Calculated properties

Calculations on LuNi2H6 (Fm-3m) with DFT (r2SCAN) yield an atomic volume of 8.0 Å³ per atom.

With r2SCAN+rVV10, we obtain for triclinic Na4Cu3Cr6S12 (P1, No. 1) a density of 3.87 g/cm³, a decomposition energy ΔEd (compound minus competing phases) of 114 meV atom⁻¹ and a cohesive energy Ec of 4.01 eV/atom.